Compound	Space group	System	Method	Result
Pd3Ni	P4/mmm	neutral N interstitial, 32-atom cell	DFT (PBEsol)	D(E) averaged from about 0.4 eV below to about 0.4 eV above EF 1.466 states/eV per atom; near-EF spin polarization -24.17 %; total magnetization of the cell 9.311 μB; maximum local spin moment 0.890 μB
LaPt4Zn	F-43m	-	r2SCAN meta-GGA	D(E) averaged from about 0.4 eV below to about 0.4 eV above EF 0.375 states/eV per atom